SiO₂(101) (α-cristobalite, 4.9 single silanols/nm²), band of the Si-O stretch of OH bonded to Si (mixed with the motion of the slab's own bonds; the higher in wavenumber of 2 such; one mode per cell) at the reacting site before the step O-HfCl3* + H2O2 → O-HfCl2(OOH)* + HCl (earlier: HfCl4 binds at O-H and loses Cl as HCl), 1.6 nm² per periodic cell by rev-vdW-DF2 (remark: such values missed their lab check in r2SCAN+rVV10) => harmonic vibrational frequency 961 cm-1